Relaxed structures from a DFT study of the reaction O-B(OMe)2* + H2O → O-B(OH)(OMe)* + MeOH (co-reactant's ligand exchange; following O-H* + B(OMe)3 → O-B(OMe)2* + MeOH; the grafted B is bonded to one O of the surface) on α-cristobalite SiO2(101) with 4.9 single silanols per nm²

They can include metastable forms, forms that only their symmetry keeps from distorting, and reference structures, such as a clean host or a free molecule. Many lattices were held, and may come from another functional. Learned potentials proposed many of the starting structures, and made any amorphous part.

A slab (1 B, 2 C, 23 H, 67 O and 32 Si atoms), relaxed in r2SCAN+rVV10 with the first 40 atoms held:
125
Lattice="12.8567 0 0 -2.0524 12.6918 0 0 0 25" pbc="T T F"
H 7.08 2.814 6
H 3.353 5.987 6
H -0.375 9.16 6
H 8.755 12.333 6
H 1.73 0.184 6.474
H 10.859 3.357 6.474
H 7.132 6.53 6.474
H 3.405 9.703 6.474
O 5.86 1.102 7.332
O 2.133 4.275 7.332
O 11.262 7.448 7.332
O 7.535 10.621 7.332
Si 6.589 2.542 7.355
Si 2.862 5.715 7.355
Si -0.866 8.888 7.355
Si 8.264 12.061 7.355
Si 2.254 0.294 7.843
O 9.266 0.518 7.774
Si 11.383 3.467 7.843
O 5.539 3.691 7.774
Si 7.656 6.64 7.843
O 1.812 6.864 7.774
Si 3.929 9.813 7.843
O 10.942 10.037 7.774
O 0 2.816 7.898
O 9.129 5.989 7.898
O 5.402 9.162 7.898
O 1.675 12.335 7.898
Si 5.232 0.017 8.345
O 2.383 1.84 8.29
Si 1.505 3.19 8.345
O 11.512 5.013 8.29
Si 10.634 6.363 8.345
O 7.785 8.186 8.29
Si 6.907 9.536 8.345
O 4.058 11.358 8.29
O 7.806 2.577 8.414
O 4.078 5.75 8.414
O 0.351 8.923 8.414
O 9.48 12.096 8.414
Si 10.777 11.238 8.85
Si 9.109 1.721 8.851
O 10.41 2.677 8.865
Si 5.379 4.892 8.856
O 6.68 5.85 8.866
Si 1.647 8.067 8.85
O 2.957 9.015 8.87
O -0.772 12.189 8.869
O 5.254 0.667 9.817
O 1.557 3.818 9.831
O 10.683 7.007 9.82
O 6.891 10.157 9.843
O 1.415 7.503 10.348
O 10.541 10.657 10.338
O 8.945 1.144 10.351
O 5.196 4.32 10.357
O 0.166 2.081 11.219
O 9.239 5.3 11.192
O 1.863 11.59 11.2
Si 4.622 0.359 11.266
Si 0.918 3.515 11.278
Si 10.021 6.717 11.255
O 5.542 8.467 11.332
Si 6.308 9.896 11.326
O 3.56 1.513 11.647
O -0.131 4.693 11.629
O 8.995 7.906 11.613
Si 11.102 10.807 11.849
O 5.289 11.073 11.761
Si 9.461 1.352 11.874
Si 5.686 4.48 11.894
Si 1.928 7.642 11.873
O -0.274 10.177 11.945
O 3.405 7.014 12.018
O 10.929 0.73 12.11
O 7.176 3.893 12.104
O 5.819 0.444 12.347
O 9.574 2.916 12.264
Si 8.718 4.282 12.347
O 5.773 6.035 12.333
Si 1.242 10.589 12.323
O -1.624 12.357 12.283
Si 12.483 1.063 12.367
O 2.068 3.528 12.416
O 11.183 6.709 12.381
Si 4.922 7.406 12.393
O 2.062 9.184 12.356
O 7.516 9.925 12.4
O 8.419 0.578 12.831
Si 3.383 2.653 12.792
O 4.669 3.638 12.826
Si -0.366 5.833 12.754
O 0.912 6.825 12.835
Si 8.81 9.029 12.767
O 10.107 9.998 12.836
Si 5.078 12.302 12.792
O 1.381 11.342 13.719
O -0.142 1.759 13.826
O 8.93 5 13.8
O 4.926 8.057 13.889
H 0.766 1.71 14.163
O 3.064 1.985 14.233
H 9.832 4.951 14.152
O -0.725 5.13 14.179
O 8.495 8.31 14.19
H -0.374 4.243 14.328
H 8.728 7.376 14.265
H 5.787 8.203 14.3
O 4.771 11.746 14.296
H 3.606 1.237 14.561
H 3.79 10.43 14.744
H 4.037 12.256 14.731
H 2.74 9.247 14.825
H -0.984 10.988 14.974
B 1.763 11.241 15.079
O 2.968 10.108 15.203
O 2.454 12.485 15.424
C -0.479 11.303 15.895
H -0.458 12.402 15.916
O 0.823 10.752 15.991
H -1.058 10.95 16.749
C 4.677 0.06 16.822
H 5.226 0.999 16.914
H 3.707 0.153 17.316
H 3.188 11.949 17.306

A slab (1 B, 2 C, 23 H, 67 O and 32 Si atoms), relaxed in r2SCAN+rVV10 with the first 40 atoms held:
125
Lattice="12.8567 0 0 -2.0524 12.6918 0 0 0 25" pbc="T T F"
H 7.08 2.814 6
H 3.353 5.987 6
H -0.375 9.16 6
H 8.755 12.333 6
H 1.73 0.184 6.474
H 10.859 3.357 6.474
H 7.132 6.53 6.474
H 3.405 9.703 6.474
O 5.86 1.102 7.332
O 2.133 4.275 7.332
O 11.262 7.448 7.332
O 7.535 10.621 7.332
Si 6.589 2.542 7.355
Si 2.862 5.715 7.355
Si -0.866 8.888 7.355
Si 8.264 12.061 7.355
Si 2.254 0.294 7.843
O 9.266 0.518 7.774
Si 11.383 3.467 7.843
O 5.539 3.691 7.774
Si 7.656 6.64 7.843
O 1.812 6.864 7.774
Si 3.929 9.813 7.843
O 10.942 10.037 7.774
O 0 2.816 7.898
O 9.129 5.989 7.898
O 5.402 9.162 7.898
O 1.675 12.335 7.898
Si 5.232 0.017 8.345
O 2.383 1.84 8.29
Si 1.505 3.19 8.345
O 11.512 5.013 8.29
Si 10.634 6.363 8.345
O 7.785 8.186 8.29
Si 6.907 9.536 8.345
O 4.058 11.358 8.29
O 7.806 2.577 8.414
O 4.078 5.75 8.414
O 0.351 8.923 8.414
O 9.48 12.096 8.414
Si 9.112 1.721 8.85
Si 1.645 8.064 8.845
Si 10.776 11.237 8.848
O 10.41 2.68 8.865
Si 5.379 4.893 8.856
O 6.681 5.851 8.865
O 2.953 9.017 8.871
O -0.771 12.186 8.869
O 1.554 3.839 9.818
O 10.688 7.017 9.815
O 6.901 10.173 9.836
O 5.24 0.604 9.85
O 1.401 7.468 10.326
O 10.528 10.656 10.332
O 8.965 1.144 10.35
O 5.211 4.328 10.362
O 0.216 2.078 11.217
O 9.248 5.317 11.187
Si 4.647 0.385 11.336
Si 0.924 3.534 11.266
Si 10.031 6.732 11.254
O 5.522 8.494 11.289
Si 6.307 9.913 11.315
O 1.827 11.649 11.407
O -0.155 4.686 11.617
O 9.005 7.919 11.612
O 3.631 1.591 11.675
Si 1.941 7.599 11.839
Si 11.098 10.798 11.838
O 5.296 11.097 11.754
Si 9.499 1.367 11.865
Si 5.716 4.518 11.893
O -0.29 10.128 11.906
O 3.422 6.973 11.951
O 10.969 0.746 12.1
O 7.196 3.909 12.107
O 9.607 2.934 12.241
Si 8.742 4.292 12.343
O 5.825 6.082 12.301
Si 4.921 7.418 12.342
O 2.088 9.152 12.285
O -1.588 12.346 12.266
O 5.852 0.432 12.412
Si 12.527 1.059 12.363
O 2.085 3.598 12.384
O 11.196 6.723 12.377
O 7.504 9.915 12.4
Si 1.205 10.51 12.367
Si -0.364 5.83 12.745
O 8.461 0.606 12.83
Si 3.4 2.745 12.802
O 0.932 6.8 12.819
Si 8.808 9.035 12.771
O 10.095 10.017 12.838
Si 5.141 12.307 12.827
O 4.687 3.727 12.85
O -0.087 1.744 13.823
O 8.962 5.001 13.797
O 4.855 8.088 13.828
O 1.2 11.007 13.904
H 0.828 1.724 14.145
H 9.865 4.954 14.146
O 3.046 2.106 14.24
O -0.727 5.133 14.172
O 8.514 8.319 14.197
H -0.349 4.262 14.342
H 8.733 7.382 14.271
H 5.682 8.276 14.285
H 3.261 9.418 14.391
O 4.997 11.827 14.367
H 4.372 11.118 14.631
H 3.757 1.581 14.691
H 5.737 0.361 15.027
O 3.066 10.039 15.11
B 1.836 10.673 15.075
O 4.912 0.669 15.441
H -0.755 11.134 15.844
H 0.166 12.655 15.766
O 1.278 10.967 16.268
C 0.059 11.706 16.299
C 5.131 0.792 16.848
H 5.907 1.533 17.062
H 4.191 1.122 17.291
H -0.176 11.897 17.346
H 3.351 12.518 17.282

A slab (1 B, 2 C, 23 H, 67 O and 32 Si atoms), relaxed in r2SCAN+rVV10 with the first 40 atoms held:
125
Lattice="12.8567 0 0 -2.0524 12.6918 0 0 0 25" pbc="T T F"
H 7.08 2.814 6
H 3.353 5.987 6
H -0.375 9.16 6
H 8.755 12.333 6
H 1.73 0.184 6.474
H 10.859 3.357 6.474
H 7.132 6.53 6.474
H 3.405 9.703 6.474
O 5.86 1.102 7.332
O 2.133 4.275 7.332
O 11.262 7.448 7.332
O 7.535 10.621 7.332
Si 6.589 2.542 7.355
Si 2.862 5.715 7.355
Si -0.866 8.888 7.355
Si 8.264 12.061 7.355
Si 2.254 0.294 7.843
O 9.266 0.518 7.774
Si 11.383 3.467 7.843
O 5.539 3.691 7.774
Si 7.656 6.64 7.843
O 1.812 6.864 7.774
Si 3.929 9.813 7.843
O 10.942 10.037 7.774
O 0 2.816 7.898
O 9.129 5.989 7.898
O 5.402 9.162 7.898
O 1.675 12.335 7.898
Si 5.232 0.017 8.345
O 2.383 1.84 8.29
Si 1.505 3.19 8.345
O 11.512 5.013 8.29
Si 10.634 6.363 8.345
O 7.785 8.186 8.29
Si 6.907 9.536 8.345
O 4.058 11.358 8.29
O 7.806 2.577 8.414
O 4.078 5.75 8.414
O 0.351 8.923 8.414
O 9.48 12.096 8.414
Si 9.1 1.718 8.848
O 10.41 2.667 8.868
Si 5.383 4.894 8.85
O 6.682 5.852 8.865
Si 1.652 8.067 8.852
O 2.954 9.023 8.866
Si 10.775 11.237 8.854
O -0.774 12.189 8.868
O 5.244 0.645 9.837
O 1.508 3.785 9.848
O 10.69 7.015 9.818
O 6.958 10.19 9.815
O 8.835 1.144 10.33
O 10.549 10.654 10.342
O 5.221 4.325 10.355
O 1.483 7.487 10.353
O 9.341 5.266 11.211
O 5.512 8.496 11.187
Si 4.637 0.409 11.312
Si 0.928 3.574 11.339
Si 10.051 6.719 11.263
Si 6.298 9.912 11.251
O 1.76 11.706 11.302
O 0.185 2.146 11.452
O 8.975 7.873 11.609
O 5.27 11.099 11.607
O 3.652 1.627 11.705
O -0.088 4.784 11.681
Si 9.427 1.291 11.828
O 10.891 0.622 11.862
Si 5.764 4.545 11.867
Si 1.982 7.707 11.878
Si 11.061 10.816 11.87
O -0.315 10.18 12.005
O 7.236 3.93 12.085
O 3.458 7.096 12.121
O 5.865 6.112 12.248
O 9.589 2.843 12.252
Si 8.794 4.242 12.35
Si 5.007 7.474 12.343
O 2.095 9.276 12.253
O -1.67 12.361 12.311
O 5.825 0.397 12.409
Si 12.357 1.028 12.418
O 2.149 3.67 12.4
O 11.207 6.778 12.392
O 7.458 9.9 12.378
Si 1.195 10.614 12.353
Si 8.762 9.014 12.742
O 8.419 0.518 12.829
Si 3.457 2.804 12.797
Si -0.326 5.938 12.798
O 10.05 9.986 12.829
Si 5.091 12.22 12.765
O 4.745 3.776 12.852
O 0.948 6.939 12.854
O 9.018 4.936 13.811
O 5.228 8.186 13.799
O 1.272 11.241 13.835
O 12.186 1.526 13.933
H 6.141 8.164 14.128
H 9.922 4.89 14.157
O -0.667 5.305 14.249
O 8.39 8.297 14.16
H 5.001 10.55 14.248
O 4.845 11.501 14.2
O 3.148 2.23 14.283
H 8.735 7.405 14.294
H -0.067 2.138 14.395
H 3.569 1.395 14.616
H -0.044 4.659 14.635
H 2.925 8.718 14.905
H 1.798 2.938 15.023
B 1.965 11.453 14.988
H 1.163 8.942 15.079
O 4.24 0.075 15.338
O 0.912 3.281 15.303
C 2.134 9.101 15.554
O 2.358 10.482 15.843
H 0.846 3.123 16.249
H 4.003 12.653 16.33
C 5.056 0.37 16.48
H 2.161 8.566 16.503
H 5.107 1.456 16.563
H 2.562 12.637 17.383

A slab (1 B, 2 C, 23 H, 67 O and 32 Si atoms), relaxed in r2SCAN+rVV10 with the first 40 atoms held:
125
Lattice="12.8567 0 0 -2.0524 12.6918 0 0 0 25" pbc="T T F"
H 7.08 2.814 6
H 3.353 5.987 6
H -0.375 9.16 6
H 8.755 12.333 6
H 1.73 0.184 6.474
H 10.859 3.357 6.474
H 7.132 6.53 6.474
H 3.405 9.703 6.474
O 5.86 1.102 7.332
O 2.133 4.275 7.332
O 11.262 7.448 7.332
O 7.535 10.621 7.332
Si 6.589 2.542 7.355
Si 2.862 5.715 7.355
Si -0.866 8.888 7.355
Si 8.264 12.061 7.355
Si 2.254 0.294 7.843
O 9.266 0.518 7.774
Si 11.383 3.467 7.843
O 5.539 3.691 7.774
Si 7.656 6.64 7.843
O 1.812 6.864 7.774
Si 3.929 9.813 7.843
O 10.942 10.037 7.774
O 0 2.816 7.898
O 9.129 5.989 7.898
O 5.402 9.162 7.898
O 1.675 12.335 7.898
Si 5.232 0.017 8.345
O 2.383 1.84 8.29
Si 1.505 3.19 8.345
O 11.512 5.013 8.29
Si 10.634 6.363 8.345
O 7.785 8.186 8.29
Si 6.907 9.536 8.345
O 4.058 11.358 8.29
O 7.806 2.577 8.414
O 4.078 5.75 8.414
O 0.351 8.923 8.414
O 9.48 12.096 8.414
Si 9.1 1.719 8.849
Si 5.381 4.894 8.849
O 10.409 2.668 8.867
O 6.681 5.852 8.864
Si 1.651 8.065 8.855
O 2.954 9.02 8.867
Si 10.776 11.241 8.856
O -0.77 12.186 8.868
O 5.243 0.618 9.846
O 1.56 3.8 9.839
O 10.678 7.008 9.821
O 6.952 10.18 9.819
O 8.838 1.155 10.336
O 5.206 4.327 10.35
O 1.458 7.493 10.358
O 10.543 10.702 10.364
O 0.123 2.105 11.236
O 9.257 5.292 11.205
O 5.457 8.512 11.189
Si 6.266 9.916 11.247
Si 4.618 0.394 11.316
Si 0.904 3.523 11.285
Si 10.02 6.721 11.26
O 1.745 11.685 11.335
O -0.125 4.732 11.597
O 8.98 7.907 11.605
O 5.255 11.125 11.579
O 3.634 1.624 11.664
Si 9.386 1.327 11.848
O 10.855 0.677 11.937
Si 5.699 4.555 11.876
Si 1.925 7.68 11.898
Si 11.018 10.862 11.903
O 7.167 3.936 12.122
O 3.411 7.098 12.138
O -0.364 10.228 12.069
O 5.816 6.125 12.247
O 9.532 2.882 12.266
Si 4.959 7.486 12.347
O 2.009 9.244 12.309
O 5.791 0.386 12.43
Si 12.353 1.109 12.362
O 2.044 3.547 12.435
Si 8.723 4.275 12.358
O 11.181 6.731 12.386
O 7.414 9.894 12.385
Si 1.163 10.615 12.399
O -1.721 12.404 12.389
Si -0.366 5.846 12.747
Si 8.73 9.027 12.749
O 8.375 0.544 12.836
Si 3.409 2.757 12.806
O 4.645 3.802 12.833
O 0.897 6.86 12.845
O 9.994 10.032 12.846
Si 5.069 12.218 12.764
O 12.401 1.883 13.78
O 8.957 4.989 13.809
O 5.182 8.206 13.8
O 1.256 11.249 13.884
H 6.09 8.171 14.141
H -0.46 4.165 14.215
H 9.861 4.936 14.154
O -0.711 5.1 14.153
O 8.373 8.29 14.158
H 4.982 10.505 14.205
O 4.864 11.463 14.183
O 3.222 2.101 14.273
H 8.685 7.383 14.267
H 0.044 1.416 14.507
H 3.816 1.367 14.564
H 2.84 8.55 14.963
B 2.033 11.397 15.008
H -0.73 12.508 15.001
H 1.1 8.94 15.053
H 1.891 1.222 15.155
O 1.15 0.655 15.448
O 2.34 12.687 15.36
C 2.062 9.024 15.566
O 2.408 10.386 15.82
H 4.115 12.5 16.414
C 5.176 0.243 16.537
H 2 8.521 16.53
H 5.251 1.325 16.646
H 2.635 12.507 17.414

A slab (1 B, 2 C, 23 H, 67 O and 32 Si atoms), relaxed in r2SCAN+rVV10 with the first 40 atoms held:
125
Lattice="12.8567 0 0 -2.0524 12.6918 0 0 0 25" pbc="T T F"
H 7.08 2.814 6
H 3.353 5.987 6
H -0.375 9.16 6
H 8.755 12.333 6
H 1.73 0.184 6.474
H 10.859 3.357 6.474
H 7.132 6.53 6.474
H 3.405 9.703 6.474
O 5.86 1.102 7.332
O 2.133 4.275 7.332
O 11.262 7.448 7.332
O 7.535 10.621 7.332
Si 6.589 2.542 7.355
Si 2.862 5.715 7.355
Si -0.866 8.888 7.355
Si 8.264 12.061 7.355
Si 2.254 0.294 7.843
O 9.266 0.518 7.774
Si 11.383 3.467 7.843
O 5.539 3.691 7.774
Si 7.656 6.64 7.843
O 1.812 6.864 7.774
Si 3.929 9.813 7.843
O 10.942 10.037 7.774
O 0 2.816 7.898
O 9.129 5.989 7.898
O 5.402 9.162 7.898
O 1.675 12.335 7.898
Si 5.232 0.017 8.345
O 2.383 1.84 8.29
Si 1.505 3.19 8.345
O 11.512 5.013 8.29
Si 10.634 6.363 8.345
O 7.785 8.186 8.29
Si 6.907 9.536 8.345
O 4.058 11.358 8.29
O 7.806 2.577 8.414
O 4.078 5.75 8.414
O 0.351 8.923 8.414
O 9.48 12.096 8.414
Si 5.378 4.887 8.849
Si 10.779 11.24 8.849
Si 9.109 1.72 8.853
O 10.407 2.68 8.863
O 6.676 5.85 8.865
Si 1.653 8.065 8.854
O 2.954 9.022 8.867
O -0.772 12.191 8.867
O 5.229 0.657 9.826
O 1.534 3.868 9.804
O 10.656 7.02 9.821
O 6.897 10.166 9.833
O 5.194 4.253 10.323
O 10.562 10.669 10.345
O 8.954 1.143 10.353
O 1.482 7.486 10.356
O 0.122 2.192 11.225
Si 0.874 3.626 11.248
O 9.162 5.398 11.231
Si 4.604 0.469 11.301
Si 9.979 6.793 11.262
Si 6.24 10.006 11.297
O 1.775 11.737 11.346
O 5.414 8.611 11.35
O 3.579 1.676 11.628
O -0.168 4.82 11.571
O 8.981 8.016 11.608
O 5.28 11.252 11.631
Si 5.68 4.512 11.845
Si 9.449 1.403 11.876
Si 1.938 7.708 11.896
Si 11.085 10.891 11.861
O -0.311 10.238 12.048
O 10.919 0.793 12.149
O 7.15 3.91 12.127
O 5.81 6.103 12.09
O 9.574 2.983 12.194
O 3.403 7.094 12.192
O -1.625 12.453 12.233
O 2.059 9.275 12.261
O 5.793 0.537 12.388
Si 12.473 1.153 12.371
O 2.039 3.695 12.362
Si 8.691 4.322 12.356
O 11.134 6.794 12.398
Si 4.963 7.442 12.377
O 7.437 10.012 12.394
Si 1.212 10.643 12.395
Si -0.396 5.926 12.734
Si 8.758 9.156 12.733
Si 3.338 2.811 12.769
O 4.627 3.796 12.84
O 0.868 6.934 12.836
O 10.042 10.129 12.842
Si 5.057 12.377 12.794
O 8.397 0.669 12.85
O -0.115 1.834 13.827
O 8.913 4.978 13.832
O 5.299 7.89 13.916
O 1.315 11.237 13.884
H 0.814 1.842 14.119
O -0.738 5.19 14.147
H 6.234 7.744 14.128
O 2.922 2.162 14.186
H 9.82 4.933 14.166
O 8.397 8.467 14.179
O 4.733 11.736 14.227
H -0.358 4.315 14.295
H 8.928 7.711 14.455
H 3.426 1.406 14.58
H 5.382 11.191 14.739
H 3.103 8.946 14.841
B 1.986 11.521 15.04
H 1.366 8.916 15.233
H 5.588 9.304 15.316
O 4.156 0.156 15.371
H 7.036 9.767 15.35
C 2.357 9.2 15.599
O 6.151 10.021 15.646
O 2.42 10.587 15.917
H 5.952 0.205 16.402
C 4.919 0.53 16.528
H 2.573 8.648 16.513
H 4.874 1.616 16.602
H 4.495 0.075 17.425

A slab (1 B, 2 C, 23 H, 67 O and 32 Si atoms), relaxed in r2SCAN+rVV10 with the first 40 atoms held:
125
Lattice="12.8567 0 0 -2.0524 12.6918 0 0 0 25" pbc="T T F"
H 7.08 2.814 6
H 3.353 5.987 6
H -0.375 9.16 6
H 8.755 12.333 6
H 1.73 0.184 6.474
H 10.859 3.357 6.474
H 7.132 6.53 6.474
H 3.405 9.703 6.474
O 5.86 1.102 7.332
O 2.133 4.275 7.332
O 11.262 7.448 7.332
O 7.535 10.621 7.332
Si 6.589 2.542 7.355
Si 2.862 5.715 7.355
Si -0.866 8.888 7.355
Si 8.264 12.061 7.355
Si 2.254 0.294 7.843
O 9.266 0.518 7.774
Si 11.383 3.467 7.843
O 5.539 3.691 7.774
Si 7.656 6.64 7.843
O 1.812 6.864 7.774
Si 3.929 9.813 7.843
O 10.942 10.037 7.774
O 0 2.816 7.898
O 9.129 5.989 7.898
O 5.402 9.162 7.898
O 1.675 12.335 7.898
Si 5.232 0.017 8.345
O 2.383 1.84 8.29
Si 1.505 3.19 8.345
O 11.512 5.013 8.29
Si 10.634 6.363 8.345
O 7.785 8.186 8.29
Si 6.907 9.536 8.345
O 4.058 11.358 8.29
O 7.806 2.577 8.414
O 4.078 5.75 8.414
O 0.351 8.923 8.414
O 9.48 12.096 8.414
Si 1.645 8.064 8.849
Si 10.779 11.24 8.846
Si 9.11 1.721 8.855
O 10.41 2.678 8.864
Si 5.378 4.891 8.858
O 6.68 5.85 8.866
O 2.955 9.013 8.871
O -0.771 12.19 8.869
O 5.256 0.636 9.838
O 1.548 3.854 9.809
O 10.677 7.019 9.818
O 6.92 10.128 9.85
O 1.378 7.484 10.331
O 10.554 10.664 10.337
O 8.958 1.158 10.362
O 5.198 4.314 10.357
O 0.174 2.119 11.205
O 9.23 5.329 11.197
Si 4.652 0.385 11.314
Si 0.909 3.562 11.254
Si 10.024 6.737 11.257
Si 6.306 9.923 11.327
O 1.858 11.635 11.315
O 5.508 8.522 11.408
O -0.154 4.727 11.607
O 9.001 7.932 11.628
O 3.607 1.565 11.67
O 5.334 11.161 11.669
Si 1.934 7.625 11.842
Si -1.735 10.848 11.84
Si 9.47 1.38 11.886
Si 5.685 4.511 11.893
O 3.399 6.964 11.915
O -0.272 10.186 11.962
O 10.945 0.769 12.128
O 7.171 3.913 12.111
O 9.576 2.948 12.268
O 5.788 6.071 12.295
O 2.084 9.177 12.278
O -1.597 12.4 12.254
O 5.832 0.434 12.417
Si 12.504 1.104 12.362
O 2.08 3.612 12.361
Si 8.71 4.307 12.351
O 11.183 6.739 12.385
Si 4.876 7.405 12.407
O 7.511 9.946 12.42
Si 1.248 10.555 12.355
Si -0.366 5.857 12.747
Si 8.836 9.082 12.747
Si 3.371 2.726 12.784
O 4.665 3.698 12.849
O 0.917 6.84 12.833
O 10.108 10.066 12.834
Si 5.113 12.298 12.81
O 8.435 0.611 12.852
O -0.095 1.8 13.814
O 8.92 5.04 13.8
O 1.293 11.179 13.836
O 4.748 7.922 13.923
H 0.832 1.803 14.112
H 9.825 4.999 14.145
O 2.952 2.095 14.212
O -0.724 5.146 14.169
H 8.632 7.419 14.236
O 8.608 8.387 14.218
H -0.379 4.254 14.307
O 4.849 11.647 14.263
H 5.375 8.514 14.38
H 3.449 1.327 14.584
H 5.489 11.005 14.619
H 2.727 8.646 14.992
B 1.929 11.409 15.02
H 7.275 9.184 15.062
H 0.979 8.958 15.17
O 4.2 0.034 15.347
O 6.408 9.567 15.323
C 1.96 9.072 15.641
O 2.247 10.447 15.916
H 6.316 9.422 16.269
H 5.967 0.051 16.42
C 4.928 0.363 16.534
H 1.959 8.547 16.596
H 4.877 1.446 16.651
H 2.435 12.564 17.403

A slab (1 B, 2 C, 21 H, 66 O and 32 Si atoms), relaxed in r2SCAN+rVV10 with the first 40 atoms held:
122
Lattice="12.8567 0 0 -2.0524 12.6918 0 0 0 25" pbc="T T F"
H 7.08 2.814 6
H 3.353 5.987 6
H -0.375 9.16 6
H 8.755 12.333 6
H 1.73 0.184 6.474
H 10.859 3.357 6.474
H 7.132 6.53 6.474
H 3.405 9.703 6.474
O 5.86 1.102 7.332
O 2.133 4.275 7.332
O 11.262 7.448 7.332
O 7.535 10.621 7.332
Si 6.589 2.542 7.355
Si 2.862 5.715 7.355
Si -0.866 8.888 7.355
Si 8.264 12.061 7.355
Si 2.254 0.294 7.843
O 9.266 0.518 7.774
Si 11.383 3.467 7.843
O 5.539 3.691 7.774
Si 7.656 6.64 7.843
O 1.812 6.864 7.774
Si 3.929 9.813 7.843
O 10.942 10.037 7.774
O 0 2.816 7.898
O 9.129 5.989 7.898
O 5.402 9.162 7.898
O 1.675 12.335 7.898
Si 5.232 0.017 8.345
O 2.383 1.84 8.29
Si 1.505 3.19 8.345
O 11.512 5.013 8.29
Si 10.634 6.363 8.345
O 7.785 8.186 8.29
Si 6.907 9.536 8.345
O 4.058 11.358 8.29
O 7.806 2.577 8.414
O 4.078 5.75 8.414
O 0.351 8.923 8.414
O 9.48 12.096 8.414
Si 10.776 11.239 8.847
Si 9.109 1.721 8.852
O 10.41 2.677 8.865
Si 5.378 4.892 8.853
O 6.68 5.849 8.866
Si 1.648 8.064 8.852
O 2.954 9.018 8.869
O -0.772 12.187 8.869
O 5.261 0.654 9.827
O 1.55 3.825 9.828
O 10.683 7.012 9.818
O 6.902 10.154 9.842
O 5.194 4.304 10.347
O 1.427 7.486 10.345
O 10.527 10.667 10.336
O 8.943 1.151 10.354
O 0.153 2.098 11.22
O 9.235 5.316 11.192
O 1.821 11.63 11.229
Si 4.624 0.378 11.28
Si 0.904 3.534 11.272
Si 10.017 6.733 11.253
O 5.509 8.507 11.341
Si 6.298 9.921 11.323
O 3.577 1.554 11.643
O -0.142 4.714 11.623
O 8.993 7.927 11.605
O 5.307 11.132 11.716
Si 11.076 10.824 11.846
Si 9.446 1.364 11.88
Si 5.692 4.501 11.877
Si 1.941 7.644 11.872
O -0.305 10.177 11.942
O 3.411 7.014 12.04
O 10.916 0.737 12.117
O 7.173 3.897 12.096
O 9.576 2.931 12.26
Si 8.714 4.292 12.343
O 5.795 6.061 12.27
O 2.054 9.202 12.301
Si 1.215 10.576 12.297
O -1.63 12.374 12.281
O 5.788 0.424 12.397
Si 12.468 1.079 12.367
O 2.058 3.556 12.406
O 11.178 6.73 12.381
Si 4.931 7.422 12.404
O 7.498 9.926 12.409
Si -0.369 5.856 12.749
O 8.396 0.61 12.839
Si 3.384 2.701 12.776
O 4.665 3.687 12.827
O 0.906 6.849 12.834
Si 8.8 9.039 12.77
O 10.086 10.024 12.843
Si 5.074 12.299 12.82
O 1.313 11.299 13.733
O -0.155 1.779 13.824
O 8.916 5.016 13.795
O 4.966 8.002 13.913
H 9.816 4.975 14.149
H 0.755 1.751 14.155
O 3.05 2.038 14.221
O -0.722 5.158 14.18
H 8.656 7.352 14.225
O 8.535 8.31 14.195
H -0.379 4.268 14.326
H 5.787 8.374 14.254
O 4.85 11.683 14.296
H 3.621 1.332 14.569
H 4.038 11.972 14.741
H 0.718 8.764 14.903
H -0.734 9.8 14.988
B 1.489 11.377 15.073
C 0.14 9.441 15.538
O 2.267 12.439 15.504
O 0.95 10.539 15.981
H -0.188 8.906 16.427
C 2.433 12.651 16.917
H 5.084 0.862 17.035
H 3.514 0.09 17.397
H 2.945 11.801 17.37
